Simulation summary

the reaction N2H4* → 2 NH2* on Ir(211) precovered with 1.6 hfac per nm², 1.82 nm² cell, hfac: hexafluoroacetylacetonate by harmonic transition-state theory on rev-vdW-DF2 (remark: this method missed its lab check on clean surfaces' barriers) => log10 of the forward rate constant in s⁻¹ at 200 °C 11.3, log10 of the forward rate constant in s⁻¹ at 300 °C 11.7, log10 of the forward rate constant in s⁻¹ at 400 °C 11.9, lg(k_rev/s⁻¹) at 300 °C, site-normalised, unit coverages -5.6